Formula  Case  Functional  Remark  avg. W-N bond length, deposit–substrate [angstrom]  avg. W-Ti bond length, deposit–substrate [angstrom]
body-centered cubic W(110) covered by a thin melt-quenched TiN overlayer  layer areal density 44 atoms/nm², average of 2 samples, 114 Å² in-plane cell  r²SCAN  a learned potential made the layer  2.15  3.03